First-principles data

Al substituting for Ni at the Σ9 (221)[1-10] symmetric tilt grain boundary in CsCl-type NiAl, most stable site, one antisite atom per 0.74 nm² / r2SCAN / shortest Al-Ni bond length at the antisite atom: 2.32 angstrom / nearest-neighbour Al-Al distance of the antisite atom: 2.56 angstrom / Voronoi volume of the Al antisite: 12.1 Å³